DFT results

Calculations on HfZrTi2S8 in P2/m with DFT-LDA (remark: doubtful: it includes the strain energy of another functional's geometry) yield a ΔE_f of -1.7 eV atom⁻¹.